BiGaSc2 (Cmcm) was studied in r2SCAN, where its calculated band gap equals 0.0 eV. Cl7OTi3 (Cm) was studied in HSE06, where its calculated band gap equals 2.5 eV.